When a (112̄0) slab of Zn₂MgO₃ (P3m1, trigonal) (4.8 Å slab) is calculated with DFT (LDA), the mean distance to the nearest neighbour is 1.869 Å, the distance between the film's outermost nuclei is 3.238 Å and the shortest distance between two atoms is 1.826 Å.
We ran DFT (PBE) on a (100) slab of Ni₂GeSi (P2₁, monoclinic) (14.0 Å slab) and found that its mean distance to the nearest neighbour is 2.358 Å, its distance between the film's outermost nuclei is 12.83 Å and its shortest distance between two atoms is 2.266 Å.
We ran DFT (PBEsol) on a (110) slab of Al (5.6 Å slab) and found that its mean distance to the nearest neighbour is 2.778 Å, its distance between the film's outermost nuclei is 4.103 Å and its shortest distance between two atoms is 2.778 Å.
We ran DFT (r2SCAN) on a (110) slab of Mg₂SSe (P4/mmm, tetragonal) (10.6 Å slab) and found that its mean distance to the nearest neighbour is 2.591 Å, its distance between the film's outermost nuclei is 8.442 Å and its shortest distance between two atoms is 2.489 Å.
When a (100) slab of CuLaOSe (P4/nmm, tetragonal) (8.0 Å slab) is calculated with DFT (PBEsol), the mean distance to the nearest neighbour is 2.322 Å, the distance between the film's outermost nuclei is 6.171 Å and the shortest distance between two atoms is 2.245 Å.
When a two-dimensional crystal of SnP₂S₆ (R3, rhombohedral) (1-layer slab) is calculated with PBE+D3(BJ), the mean distance to the nearest neighbour is 2.095 Å, the height between the outermost atoms is 3.323 Å and the lattice constant a is 6.010 Å.
When the (001) surface of rock-salt TiN (Fm-3m) (10.6 Å film) is calculated with DFT (PBE), the mean distance to the nearest neighbour is 2.080 Å, the distance between the film's outermost nuclei is 8.627 Å and the shortest distance between two atoms is 2.009 Å.
When a (112̄0) slab of AlInPAs (R3m, rhombohedral) (6.2 Å slab) is calculated with DFT (PBE), the mean distance to the nearest neighbour is 2.452 Å, the distance between the film's outermost nuclei is 4.891 Å and the shortest distance between two atoms is 2.359 Å.
We ran DFT (PBE) on a (100) slab of B27 TiSi (13.1 Å slab) and found that its mean distance to the nearest neighbour is 2.468 Å, its distance between the film's outermost nuclei is 11.42 Å and its shortest distance between two atoms is 2.381 Å.
We ran DFT (PBE) on the (001) surface of Sc5N4P (I4/m) (4.8 Å film) and found that its mean distance to the nearest neighbour is 2.162 Å, its distance between the film's outermost nuclei is 3.732 Å and its shortest distance between two atoms is 2.098 Å.
When a (112̄0) slab of Pb₃Si₅ (R3m, rhombohedral) (6.4 Å slab) is calculated with DFT (PBE), the mean distance to the nearest neighbour is 2.546 Å, the distance between the film's outermost nuclei is 5.247 Å and the shortest distance between two atoms is 2.310 Å.
We ran DFT (PBE) on a (110) slab of D03-ordered CoFe₃ (6.0 Å slab) and found that its mean distance to the nearest neighbour is 2.442 Å, its distance between the film's outermost nuclei is 4.114 Å and its shortest distance between two atoms is 2.405 Å.
When a (100) slab of PdPtMgCa₂ (Imm2, orthorhombic) (6.5 Å slab) is calculated with DFT (PBE), the mean distance to the nearest neighbour is 2.757 Å, the distance between the film's outermost nuclei is 4.345 Å and the shortest distance between two atoms is 2.575 Å.
When a (100) slab of Pd₄S (P4̄2₁c, tetragonal) (5.1 Å slab) is calculated with DFT (PBEsol), the mean distance to the nearest neighbour is 2.265 Å, the distance between the film's outermost nuclei is 4.223 Å and the shortest distance between two atoms is 2.253 Å.
We ran DFT (PBEsol) on a (110) slab of InYN₂ (P4/mmm, tetragonal) (7.1 Å slab) and found that its mean distance to the nearest neighbour is 2.319 Å, its distance between the film's outermost nuclei is 4.754 Å and its shortest distance between two atoms is 2.281 Å.
When a (0001)-oriented slab of SiO₂ (approximately 13 Å thick, with S on the outermost O sites) is calculated with DFT (PBEsol), the mean distance to the nearest neighbour is 1.649 Å, the height between the outermost atoms is 13.30 Å and the distance from a replaced site to the nearest atom of the rest of the film is 1.937 Å.
We ran DFT (PBEsol) on a (100) slab of rutile GeO₂ (P4₂/mnm, tetragonal) (11.1 Å slab) and found that its mean distance to the nearest neighbour is 1.860 Å, its distance between the film's outermost nuclei is 10.81 Å and its shortest distance between two atoms is 1.822 Å.
When a (100) slab of LiZrSiAs (P4/nmm, tetragonal) (5.4 Å slab) is calculated with DFT (PBEsol), the mean distance to the nearest neighbour is 2.560 Å, the distance between the film's outermost nuclei is 4.710 Å and the shortest distance between two atoms is 2.483 Å.
We ran DFT (PBEsol) on the (001) surface of In (Cmce) (10.1 Å film) and found that its mean distance to the nearest neighbour is 2.983 Å, its distance between the film's outermost nuclei is 7.904 Å and its shortest distance between two atoms is 2.959 Å.
We ran DFT (r2SCAN) on a (100) slab of InCl (Cmcm, orthorhombic) (6.4 Å slab) and found that its mean distance to the nearest neighbour is 2.744 Å, its distance between the film's outermost nuclei is 4.172 Å and its shortest distance between two atoms is 2.589 Å.
When a two-dimensional crystal of Sn₃MgO₄ (Pmm2, orthorhombic) (1-layer slab) is calculated with r²SCAN+D3(BJ), the mean distance to the nearest neighbour is 2.085 Å, the height between the outermost atoms is 2.366 Å, the lattice constant a is 3.887 Å and the lattice constant b is 7.457 Å.
We ran DFT (r2SCAN) on a (001) slab of NaCO₂ (P2₁/c, monoclinic) (20.8 Å slab) and found that its mean distance to the nearest neighbour is 1.520 Å, its distance between the film's outermost nuclei is 19.26 Å and its shortest distance between two atoms is 1.231 Å.
We ran DFT (PBE) on a (001) slab of Pd (9.8 Å slab) and found that its mean distance to the nearest neighbour is 2.774 Å, its distance between the film's outermost nuclei is 7.817 Å and its shortest distance between two atoms is 2.772 Å.
We ran DFT (PBE) on the (100) surface of rutile WO2 (P42/mnm) (7.5 Å film) and found that its mean distance to the nearest neighbour is 1.954 Å, its distance between the film's outermost nuclei is 7.630 Å and its shortest distance between two atoms is 1.904 Å.
We ran DFT (PBEsol) on the (110) surface of WNi (P4/mmm) (7.5 Å film) and found that its mean distance to the nearest neighbour is 2.523 Å, its distance between the film's outermost nuclei is 5.498 Å and its shortest distance between two atoms is 2.483 Å.
When a two-dimensional crystal of MoVTaO₈ is calculated with DFT (r2SCAN), the mean distance to the nearest neighbour is 1.753 Å, the height between the outermost atoms is 4.492 Å, the lattice constant a is 3.694 Å, the lattice constant b is 18.95 Å and the mean distance from Ta to its nearest neighbour is 1.709 Å.
When the (001) surface of Na3AsS4 (I-43m) (17.5 Å film) is calculated with DFT (PBEsol), the mean distance to the nearest neighbour is 2.436 Å, the distance between the film's outermost nuclei is 16.61 Å and the shortest distance between two atoms is 2.177 Å.
When a (0001)-oriented slab of Co₂Fe₃ (~8 Å thick ({111} of the parent cubic lattice), outermost Co replaced by Ni) is calculated with DFT (PBE), the mean distance to the nearest neighbour is 2.383 Å, the height between the outermost atoms is 7.054 Å and the distance from a replaced site to the nearest atom of the rest of the film is 2.305 Å.
When a (100) slab of FeB-type HfSi (10.3 Å slab) is calculated with DFT (r2SCAN), the mean distance to the nearest neighbour is 2.545 Å, the distance between the film's outermost nuclei is 8.637 Å and the shortest distance between two atoms is 2.423 Å.
When a two-dimensional crystal of Ge₂Al₂S₅ (P3̄m1, trigonal) (1-layer slab) is calculated with rev-vdW-DF2, the mean distance to the nearest neighbour is 2.518 Å, the height between the outermost atoms is 11.98 Å and the lattice constant a is 3.622 Å.
We ran PBE+D3(BJ) on a two-dimensional crystal of BiSbSe₂Te (R3m, rhombohedral) (2-layer slab) and found that its mean distance to the nearest neighbour is 2.903 Å, its height between the outermost atoms is 16.86 Å and its mean spacing of the layers is 9.635 Å.
When a two-dimensional crystal of Sb₂Te₃ (Pnma, orthorhombic) (2-layer slab) is calculated with PBE+D3(BJ), the mean distance to the nearest neighbour is 2.902 Å, the height between the outermost atoms is 12.66 Å and the mean spacing of the layers is 6.706 Å.